Formula; Case; Theory; Remark; Difference in gas-referenced transition-state energy between the covered and clean surfaces (covered − clean) [eV]
surface step Ru(acac)3* → Ru(CH3C(O)CHC(CH2)O)(acac)2* + H* on a slab of Ru(10-15) carrying 5.9 preadsorbed Si atoms per nm²; 1.69 nm² cell, acac: acetylacetonate; r2SCAN+rVV10//rev-vdW-DF2; "the same calculation in rev-vdW-DF2 missed its lab check on clean surfaces' barriers; it binds differently on the clean surface"; 4.03
surface reaction IrCl(CO)3* → Ir(CO)3* + Cl* over IrSi(011), Si-terminated, axes b < a < c, with a preadsorbed I density of 7.6 per nm²; cell cross-section 1.57 nm^2; optB88-vdW//rev-vdW-DF2; "the same calculation in rev-vdW-DF2 missed its lab check on clean surfaces' barriers; the saddle has no imaginary mode on a rigid slab; the layer rearranges into a higher form than its reference, and a lower one may exist; it binds differently on the clean surface"; 4.31
reaction chd* → cyclo[CH2CHCHCHCHCH]* + H* on Rh(111) precovered with 1.9 (Cp) per nm²; 1.57 nm² cell, chd: 1,3-cyclohexadiene; rev-vdW-DF2; "this method missed its lab check on clean surfaces' barriers; the clean surface's cell may differ in width; the clean surface's value is doubtful"; 0.30
splitting of surface-bound SiCl2 into adsorbed SiCl and one chlorine adatom on the silicon-terminated (110) face of Mo3Si precovered with 11.8 oxygen atoms per square nanometer; cell cross-section 1.35 nm^2; r2SCAN+rVV10//rev-vdW-DF2; "the same calculation in rev-vdW-DF2 missed its lab check on clean surfaces' barriers; the layer has a lower arrangement that the search missed; the saddle has no imaginary mode on a rigid slab; the surface itself rearranges; the layer rearranges into a higher form than its reference, and a lower one may exist"; 0.45
reaction Sc(Me-amd)Cp2* → Sc(CH3NC(CH3)NCH2)Cp2* + H* on Al/Sc-terminated Al3Sc(111) precovered with 2.0 Me-amd per nm²; 2.03 nm² cell, Me-amd: N,N'-dimethylacetamidinate; rev-vdW-DF2; "this method missed its lab check on clean surfaces' barriers; it binds differently on the clean surface"; 0.37
the reaction TiI4* + H* → TiI3* + HI* on Al-terminated Al3Ti(110) precovered with 17.1 H per nm²; 1.4 nm² cell; rev-vdW-DF2; "this method missed its lab check on clean surfaces' barriers; the surface itself rearranges; the layer rearranges into a higher form than its reference, and a lower one may exist; close to its periodic image, so may depend on the cell's size; the search may have missed a lower arrangement of the layer; the clean surface's value is doubtful"; 0.76
the reaction Ir(acac)(CO)2* → Ir(CH3C(O)CC(CH3)O)(CO)2* + H* on Ir(111) precovered with 5.6 NH per nm²; 1.61 nm² cell, acac: acetylacetonate; optB88-vdW//rev-vdW-DF2; "the same calculation in rev-vdW-DF2 missed its lab check on clean surfaces' barriers; the layer has a lower arrangement that the search missed; the barrier may be far too high, as the path may not begin at the reactant's lowest pose; the layer rearranges into a higher form than its reference, and a lower one may exist; the search may have missed a lower arrangement of the layer; it binds differently on the clean surface"; 0.80
fragmentation of surface-bound Si3H8 into SiH3SiH2 and SiH3 adsorbates on Si-terminated NbSi2(10-12) after preadsorption of 5.2 × 10¹⁴ I atoms/cm²; cell cross-section 1.53 nm^2; rev-vdW-DF2; "this method missed its lab check on clean surfaces' barriers; DFT didn't follow the whole path; it binds differently on the clean surface; the clean surface's value is doubtful"; 1.87
the reaction Pt(CH3)2(CO)2* → Pt(CH3)2(CO)* + CO* on Si-terminated PtSi(011) (axes b < a < c) precovered with 5.7 Cl per nm²; 1.58 nm² cell; optB88-vdW//rev-vdW-DF2; "the same calculation in rev-vdW-DF2 missed its lab check on clean surfaces' barriers; it binds differently on the clean surface"; 1.48
reaction Al(C2H5)3* → Al(C2H5)2* + C2H5* on Al-terminated RuAl(100) precovered with 2.5 acac per nm²; 1.61 nm² cell, acac: acetylacetonate; r2SCAN+rVV10//rev-vdW-DF2; "the same calculation in rev-vdW-DF2 missed its lab check on clean surfaces' barriers; the clean surface's cell may differ in width"; 0.78
RhCl(CO)2* → RhCl(CO)* + CO* on the (110) face of RhAl, Al/Rh-terminated, with 5.9 CH3 nm⁻² preadsorbed; cell cross-section 1.01 nm^2; optB88-vdW//rev-vdW-DF2; the same calculation in rev-vdW-DF2 missed its lab check on clean surfaces' barriers; 0.82
reaction Ni(CH2CHCH)* → Ni* + CH2CHCH* on Al/Ni-terminated NiAl(110) precovered with 6.4 Al(CH3) per nm²; cell cross-section 0.94 nm^2; r2SCAN+rVV10//rev-vdW-DF2; "the same calculation in rev-vdW-DF2 missed its lab check on clean surfaces' barriers; the layer rearranges into a higher form than its reference, and a lower one may exist; it binds differently on the clean surface"; -0.15
reaction MoCp2Cl2* → MoCpCl2* + (Cp)* on Mo(110) precovered with 3.4 C2H5 per nm²; cell cross-section 1.75 nm^2; r2SCAN+rVV10//rev-vdW-DF2; "the same calculation in rev-vdW-DF2 missed its lab check on clean surfaces' barriers; the clean surface's value is doubtful; the clean surface was searched harder than the layer; only an estimate, as no saddle converged"; 1.43
the reaction MoO2* → MoO* + O* on Si-terminated tetragonal MoSi2(112) precovered with 16.9 Si per nm²; 1.24 nm² cell; RPBE//rev-vdW-DF2; "the layer has a lower arrangement that the search missed; the barrier may be far too high, as the path may not begin at the reactant's lowest pose; the saddle has no imaginary mode on a rigid slab; the surface itself rearranges; counts from the reactant's rearranged layer; the clean surface was searched harder than the layer"; -0.75
reaction Al(CH3)2Cl* → Al(CH3)2* + Cl* on Al-terminated θ-CuAl2(001) precovered with 2.2 hfac per nm²; 1.83 nm² cell, hfac: hexafluoroacetylacetonate; optB88-vdW//rev-vdW-DF2; "the same calculation in rev-vdW-DF2 missed its lab check on clean surfaces' barriers; the layer has a lower arrangement that the search missed; the surface itself rearranges; counts from the reactant's rearranged layer; the top may be too high, as its layer is in a higher form than the reactant's; the search may have missed a lower arrangement of the layer; it binds differently on the clean surface; the clean surface's cell may differ in width"; 0.40
the reaction Si2H6* + F* → SiH3SiH2* + HF* on Si-terminated C54-TiSi2(111) precovered with 15.4 F per nm²; 1.36 nm² cell; RPBE//rev-vdW-DF2; "the layer has a lower arrangement that the search missed; the surface itself rearranges; the layer rearranges into a lower form than its reference; may include a further rebuilding of the surface; it binds differently on the clean surface"; 1.25
reaction SiH4* + Cl* → SiH3* + HCl* on Si-terminated CoSi2(111) precovered with 9.9 Cl per nm²; cell cross-section 1.12 nm^2; optB88-vdW//rev-vdW-DF2; "the same calculation in rev-vdW-DF2 missed its lab check on clean surfaces' barriers; the layer has a lower arrangement that the search missed; the barrier may be too high, as the path starts above the reactants' lowest state; the surface itself rearranges; the layer rearranges into a higher form than its reference, and a lower one may exist; may include a further rebuilding of the surface; the clean surface's value is doubtful"; 2.70
SiH3CH3* → SiH2CH3* + H* step on Ni/Si-terminated NiSi(111) carrying 1.9 preadsorbed acetylacetonate (acac) ligands per nm²; 1.54 nm² cell, acac: acetylacetonate; r2SCAN+rVV10//rev-vdW-DF2; "the same calculation in rev-vdW-DF2 missed its lab check on clean surfaces' barriers; the clean surface's cell may differ in width; it binds differently on the clean surface"; 0.08
reaction Al(CH3)3* → Al(CH3)2* + CH3* on Al-terminated γ-TiAl(110) precovered with 8.8 Cl per nm²; cell cross-section 1.37 nm^2; optB88-vdW//rev-vdW-DF2; "the same calculation in rev-vdW-DF2 missed its lab check on clean surfaces' barriers; the layer has a lower arrangement that the search missed; the surface itself rearranges; counts from the reactant's rearranged layer; the search may have missed a lower arrangement of the layer; may include a further rebuilding of the surface; the layer is metastable; it binds differently on the clean surface"; 0.48
CoH(PF3)4_ads → CoH(PF3)3_ads + PF3_ads on the Co/Si-terminated (100) face of CoSi (areal density of preadsorbed Si = 15.4 nm⁻²); cell cross-section 1.56 nm^2; rev-vdW-DF2; "this method missed its lab check on clean surfaces' barriers; the layer is metastable; a lower path, on which other bonds change too, may exist; it binds differently on the clean surface; the clean surface's cell may differ in width; the clean surface's value is doubtful"; 1.09
the reaction Ta(CH3)3Cl2* → Ta(CH2)(CH3)2Cl2* + H* on Si-terminated TaSi2(10-12) precovered with 7.9 Cl per nm²; 1.53 nm² cell; r2SCAN+rVV10//rev-vdW-DF2; "the same calculation in rev-vdW-DF2 missed its lab check on clean surfaces' barriers; the surface itself rearranges; counts from the reactant's rearranged layer; the top may be too high, as its layer is in a higher form than the reactant's; may include a further rebuilding of the surface; it binds differently on the clean surface"; 2.67
reaction Ni(CH2CHCH2)(Cp)* → Ni(CH2CHCH2)* + (Cp)* on Si-terminated NiSi2(111) precovered with 5.2 CH3 per nm²; cell cross-section 1.15 nm^2; rev-vdW-DF2; "this method missed its lab check on clean surfaces' barriers; DFT didn't follow the whole path; the clean surface's value is doubtful; it binds differently on the clean surface"; 1.29
H2* dissociation to 2 H* on Al3Ta(110) (Al-terminated, 2.9 I/nm² precoverage); cell cross-section 1.4 nm^2; optB88-vdW//rev-vdW-DF2; "the same calculation in rev-vdW-DF2 missed its lab check on clean surfaces' barriers; the saddle is mainly another motion than the bond's breaking; it binds differently on the clean surface"; -0.30